Simulation summary

| Compound | Symmetry | System | Functional | Remark | Result |
|---|---|---|---|---|---|
| Al2Ga3P6Sc | C222 | - | HSE06 | - | conduction-band effective mass 0.47 m₀ |
| CMo2Si2Sr | P4/mmm | neutral molybdenum self-interstitial (Mo_{i}), supercell size: 24 atoms | r2SCAN | - | DOS near EF (about ±0.4 eV) 0.450 states/eV per atom |
| copper(II) metasilicate | Pmma | substitutional scandium impurity at the copper site (ScCu), 25% Sc doping | r²SCAN+rVV10 | not the ground state; doubtful: the moment doesn't fit the electron count, so bands are partly filled on this k-mesh | total spin moment ms of the cell 1.667 μB; highest spin moment of any atom 0.656 μB |
| Ta7W | P-4m2 | - | r2SCAN | - | DOS near EF (about ±0.4 eV) 0.943 states/eV per atom; alloy formation energy referenced to the Pm-3n phases of tungsten and tantalum 7.206 meV/atom |